DFT results

- amorphous InGaZnO$_4$ (a-InGaZnO$_4$), O atom (neighbours Ga at 1.82 Å (which has 5 O), Zn at 1.94 Å (4 O), In at 2.09 Å (5 O); 2.69 Å from the defect) at an O vacancy holding one H (charge -1; as H on metal; the missing O was bonded to 2 In and 2 Zn; nearest metals Zn at 1.6 Å, Zn at 2.2 Å, In at 2.3 Å, In at 2.6 Å and Zn at 3.1 Å): HSE06 on r2SCAN geometries (remark: such values missed their lab check; a learned potential made the glass; it may ionize in a larger cell; metals trap two of the electrons, and in HSE06 such forms are almost never as stable as charge +1; includes a lasting rearrangement of the glass) quadrupole coupling C_Q of ¹⁷O 5.85 MHz, field-gradient asymmetry η 0.37